Q: What does r2SCAN+rVV10 give for C<sub>12</sub>H<sub>20</sub>Cl<sub>2</sub>PdS<sub>2</sub> (#2)?
A: The mean Bader basin volume (Pd) is 19.3 Å³, the mean Bader basin volume (C) is 8.3 Å³, the mean Bader basin volume (H) is 6.3 Å³, the mean Bader basin volume (S) is 20.7 Å³ and the mean Bader basin volume (Cl) is 30.8 Å³.

Task: estimate the r²SCAN result for La<sub>2</sub>Zn<sub>3</sub>Ge (#69).
Answer: mean Bader basin volume (La) 23.8 Å³, mean Bader basin volume (Zn) 21.1 Å³ and mean Bader basin volume (Ge) 27.4 Å³